| compound | case | method | remark | segregation energy vs. lowest-energy bulk site in Ru (E_seg < 0: bound) [eV] |
|---|---|---|---|---|
| F interstitial at the asymmetric 70° (10 -6 -4 1)/(8 -6 -2 -9) grain boundary in hcp Ru | site ranked 11 of 79 by stability with a machine-learned interatomic potential (1 = most stable), 0.99 solute atoms/nm² | r²SCAN | not checked against measurements | -2.21 |